Computed values

CuPt-ordered InGaSb2 (space group R3m), -2.4% biaxial strain in the (0001) plane | WC | computed electronic band gap: 0.00 eV; vs measured: unstrained Ga0.5In0.5Sb (alloy, F-43m): band gap = 0.43 eV